formula & symmetry & system & method & result \\
\hline
ScBe2B & Cmcm & spin-orbit: if heavy & r²SCAN & ω_log 41.5 meV; defect-free London length λ_L calculated with r2SCAN, including the spin-orbit correction if any 41 nm; intrinsic coherence length ξ_0 (r²SCAN, SOC-corrected where applicable) 313 nm; superconducting gap variation across the Fermi surface (r2SCAN, SOC-corrected where applicable) 91 %; λ × mean-squared phonon energy from r2SCAN (SOC correction included, if any) 1163 meV² \\
CaCu2Si2 & I4/mmm & - & PBEsol & ω_log 21.7 meV; λ_ep⟨(ħω)²⟩ 215 meV² \\